Within DFT (r2SCAN), hydrogen interstitial defect in amorphous In-Ga-Zn oxide of metal composition In:Ga:Zn = 3:2:1 (-1 charge state, H–Zn and H–In bond lengths 1.85 and 1.87 Å, shortest H···O distance 2.51 Å) (remark: a learned potential made the glass; this method's wavenumbers just missed their lab check) is found to have a highest harmonic wavenumber of H of 1332 cm-1 and a Bader charge of H of -0.46 e.
a-In-Ga-O (In:Ga = 2:1) containing an H_i defect (q = -1, H–In = 1.78 and 1.93 Å, nearest O at 2.48 Å from H) was studied in DFT (r2SCAN) (remark: a learned potential made the glass; this method's wavenumbers just missed their lab check), where its highest harmonic wavenumber of H equals 1728 cm-1 and its Bader charge of H equals -0.42 e.